First-principles data

DD-RSH-CAM run on cubic BAs (F-43m), +0.8% uniaxial strain along [110] finished: calculated energy gap = 1.76 eV [observed: unstrained BAs (zincblende, F-43m): band gap = 1.82 eV]
DD-RSH-CAM run on AgZn2AlSe4 (I-42m) finished: calculated energy gap = 2.74 eV
LAK run on NaIrF6 (R-3m) finished: calculated energy gap = 0.57 eV
HSE06 hybrid DFT run on CdZnMg2Se4 (Cm), +1% biaxial strain in the (010) plane finished: calculated energy gap = 2.49 eV
HISS run on ZnTi2 (P6_3/mmc) finished: calculated energy gap = 0.00 eV
TM run on ordered Hf0.5Ti0.5Se2 (P2/m), -1% biaxial strain in the (100) plane finished: calculated energy gap = 0.00 eV
r2SCAN meta-GGA run on Ac2NSeI (C2/m) finished: calculated energy gap = 1.36 eV
vdW-DF3-opt2 run on PdLaP (P6_3/mmc) finished: calculated energy gap = 0.00 eV